DFT results

Task: estimate the optB88-vdW result for the V$_{O}^{0}$ defect (next to 1 Si) in Cd$_{2}$O$_{6}$SiSn (space group R3) (40-atom supercell, elemental reference states) (remark: doubtful: it includes the strain energy of another functional's geometry).
Answer: formation enthalpy 4.08 eV

Task: estimate the rev-vdW-DF2 result for the Se$_{S}^{0}$ defect in PS$_{2}$Se$_{3}$Y$_{6}$ (space group C2/m) (periodic cell with 36 atoms).
Answer: DOS within ~0.4 eV of E$_{F}$ 0.384 states/eV per atom

Q: What does HSE06 give for the V$_{Te}^{0}$ defect (site 6 of 6) in Cd$_{7}$STe$_{6}$ (space group R3m) (periodic cell with 42 atoms)?
A: The computed largest spacing between adjacent energy levels near the Fermi level is 1.427 eV and the computed energy gap between occupied and unoccupied states is 1.427 eV.

Task: estimate the r²SCAN+rVV10 result for the (110) surface of ZrW2MoN2 (space group P4mm) (4.3 Å film).
Answer: work function φ 4.01 eV

Task: estimate the MN15-L result for the H$_{i}^{0}$ defect in LiRbTe (space group P4/nmm) (periodic cell with 48 atoms).
Answer: net magnetic moment of the simulation cell (spin only) 1 Bohr magnetons

Task: estimate the PET-MAD-S 1.6+D3(BJ) (machine-learned potential) result for the V$_{S}^{0}$ defect (site 1 of 6) in CdMgS$_{6}$Zn$_{4}$ (space group P3m1) (36-atom supercell, elemental reference states).
Answer: formation enthalpy 4.41 eV

Q: What does HSE06+D3(BJ) give for Bi$_{6}$IS$_{11}$ (space group C2/m) (dopants on nearby sites)?
A: The computed largest spacing between adjacent energy levels near the Fermi level is 1.962 eV and the computed energy gap between occupied and unoccupied states is 1.962 eV.

Task: estimate the HISS result for the (0001) surface of Ag3Te (space group P63/mmc) (9.5 Å film).
Answer: DOS within ~0.2 eV of E$_{F}$ 0.225 states/eV per atom

Task: estimate the HSE06 result for NbPd$_{8}$Ti$_{2}$ (001) (space group C2/m) (12.0 Å slab).
Answer: DOS within ~0.2 eV of E$_{F}$ 0.432 states/eV per atom

Task: estimate the r²SCAN result for Au substituting for Pd in PdTe2 (space group P-3m1) (1 in 9).
Answer: DOS within ~0.4 eV of E$_{F}$ 0.469 states/eV per atom

Q: What does GGA-PBEsol give for the (110) surface of MgNb2Rh3 (space group P4/mmm) (4.1 Å film)?
A: The work function φ is 4.18 eV.

Q: What does rVV10 give for the I$_{Se}$ defect in Mo$_{2}$SeTe$_{3}$ (space group P2/m) (1-in-4 replacement)?
A: The computed largest spacing between adjacent energy levels near the Fermi level is 0.338 eV and the computed energy gap between occupied and unoccupied states is 0.000 eV.